Computed values

With MACE-MPA-0 (machine-learned potential), we obtain for LuAgV$_4$O$_{12}$ in P$\bar{1}$ a lowest zone-center optical phonon frequency (negative if imaginary) of 31.47 1/cm.
Calculations on MgZnO2 in P4/mmm (-1.5% uniaxial strain along [100]) with PBE yield an atomic volume of 9.8 Å3/atom.
With r²SCAN, we obtain for ordered TaW$_{0.5}$Mo$_{1.5}$ in Amm2 an electronic DOS in a window of about ±0.2 eV centered on the Fermi energy of 0.478 states/eV per atom.
With r²SCAN, we obtain for SrGeN2 in P4/nmm (remark: doubtful) an electronic DOS in a window of about ±0.2 eV centered on the Fermi energy of 0.117 states/eV per atom.
Calculations on ordered Sc$_{0.75}$In$_{0.25}$N in Cmmm ((001) biaxial strain, ε = -1.2%) with GLLB-SC yield a calculated energy gap of 2.27 eV.
Calculations on ZrPtS$_4$ in P2/m ((100) in-plane biaxial strain of -4.5%, no out-of-plane cell relaxation) with GW (G0W0@PBE) (remark: doubtful: the step to a band edge, which was taken from another method's bands, may not hold here) yield a calculated energy gap of 0.81 eV.
With vdW-DF, we obtain for Hf$_4$CNS$_2$ in P$\bar{3}$1m (remark: doubtful: it includes the strain energy of another functional's geometry) an energy relative to the P$\bar{3}$m1 ordering of -14.16 meV atom⁻¹.
Calculations on MnCoPt in I4mm with r²SCAN yield a magnetization M of 0.00 Bohr magnetons per atom.
With PBE, we obtain for LaAgZn in P$\bar{6}$m2 (using the LaAgCu cell parameters) a mean nearest-neighbor separation of 2.852 Å and a mean distance d$_{avg}$ of the 3 nearest atoms from the Zn site of 2.644 Å.
With TPSS, we obtain for famatinite Cu$_3$SbS$_4$ in I$\bar{4}$2m ((100) in-plane biaxial strain of +3%, no out-of-plane cell relaxation) an electronic DOS in a window of about ±0.2 eV centered on the Fermi energy of 0.234 states/eV per atom.
Calculations on a nanosheet of ordered InTe$_{0.5}$Se$_{0.5}$ (-1% in-plane uniaxial strain perpendicular to the shortest lattice vector) with HSE06 yield a calculated direct band gap of 1.874 eV.
With PBE, we obtain for CoNi$_4$Si$_{10}$ in C2/m an atomic volume of 13.2 Å3/atom.
Calculations on TbNi12B6 in R-3m with PBE yield a formation energy of -0.39 eV atom⁻¹.
Calculations on ordered In$_{0.25}$Al$_{0.75}$N in P3m1 (at 15 GPa) with PBE0@PBE yield a calculated energy gap of 3.47 eV.
Calculations on Li$_2$O$_3$ in Pn$\bar{3}$m (using the Ag$_2$O$_3$ cell parameters) with LDA (remark: doubtful) yield an electronic DOS in a window of about ±0.2 eV centered on the Fermi energy of 0.764 states/eV per atom.
With PBE, we obtain for Ru3Co2Cu in Pm (-1% uniaxial strain along [010]) a magnetization M of 0.46 Bohr magnetons per atom.
With PBE, we obtain for vacancy-ordered double perovskite Cs$_2$TeCl$_6$ (under uniaxial strain of -1.6% in the [110] direction) a volumetric mass density of 3.251 g cm⁻³, a mean nearest-neighbor separation of 2.828 Å, a minimum first-shell coordination distance d$_{min}$ of Te of 2.564 Å, a largest Te–ligand distance in the first coordination shell of 2.568 Å and a mean ε$_{trans}$ of 0.425 %. As measured, unstrained Cs2TeCl6 (K2PtCl6 type, Fm-3m) has a density of 3.5 g/cm³ (298 K, pycnometry in CCl4).
With PBE, we obtain for FeTi$_2$S$_2$Se$_2$ in C2/m (at 5 GPa) an atomic volume of 15.8 Å3/atom.
With PBE, we obtain for LuMnNi$_4$In$_2$ in R$\bar{3}$m ((0001) biaxial strain, ε = +1.6%) a magnetization M of 0.54 Bohr magnetons per atom.
Calculations on LaFeO3 in Pm-3m (at 1.5 GPa) with PBEsol yield a lattice parameter along the a axis of 3.797 Å, a volumetric mass density of 7.363 g cm⁻³, a mean nearest-neighbor separation of 2.056 Å, a minimum first-shell coordination distance d$_{min}$ of Fe of 1.899 Å, a largest Fe–ligand distance in the first coordination shell of 1.899 Å and a dilatation ΔV/V of -0.811 %. As measured, LaFeO3 (perovskite, Pnma) at ambient pressure has a density of 6.631 g/cm³ (from unit-cell volume).
Calculations on Hf$_5$ZrN$_6$ in P2/m with PET-OMat-S (machine-learned potential) yield a formation energy of -1.81 eV atom⁻¹.
With rigid-ion Morse (force field), we obtain for GeO2 in Pa-3 an E − E$_{rutile}$ of 334.8 meV atom⁻¹.
Calculations on TaMoSe$_2$Te$_2$ in P3m1 with r2SCAN+D3(BJ) yield an electronic DOS in a window of about ±0.2 eV centered on the Fermi energy of 0.469 states/eV per atom.
With PBE, we obtain for Mn2OTe in P3m1 a lattice parameter along the a axis of 3.578 Å, a c-axis lattice parameter of 6.984 Å, a volumetric mass density of 5.434 g cm⁻³ and a mean nearest-neighbor separation of 2.181 Å.
With PET-OMat-S (machine-learned potential), we obtain for HfZrMoN3 in P-3m1 a bulk modulus K of 257 GPa.
Calculations on SnPt$_3$S$_4$ in Pmmm with PET-OMAD-S (machine-learned potential) yield a bulk modulus K of 89 GPa.
With PBE, we obtain for Ba$_2$SbNbO$_6$ in Pmm2 (remark: doubtful: it includes the strain energy of another functional's geometry) a formation energy of -2.35 eV atom⁻¹.
Calculations on LiSbTe$_2$ in P$\bar{3}$m1 (under uniaxial strain of -2% in the [0001] direction) with PBEsol (remark: without LO-TO splitting) yield a highest Γ-point phonon frequency of 258 1/cm.
Calculations on ZnSe with LDA yield a bulk modulus K of 72 GPa. In experiments on it, the bulk modulus is 61.8 GPa.
Calculations on a sheet of CoMoS2Se2 (+1.5% uniaxial strain in its plane, at right angles to a shortest lattice vector) with PBE yield an electronic DOS in a window of about ±0.2 eV centered on the Fermi energy of 0.531 states/eV per atom, a spin polarisation near the Fermi level of 61.45 %, a largest single-site spin moment (m$_{max}$) of 0.781 Bohr magnetons, a ΔE vs. the undeformed cell of 1.316 meV atom⁻¹ and an in-plane uniaxial stress (+ tensile, − compressive) of 0.987 N/m.
With r²SCAN, we obtain for a nanosheet of WTe$_2$ (biaxial in-plane strain ε = +1%) an EA of 3.90 eV.
Calculations on Co$_3$PtNi$_3$ in R3m (under uniaxial strain of -2% in the [0001] direction) with PET-OMat-S (machine-learned potential) yield an atomic volume of 11.6 Å3/atom.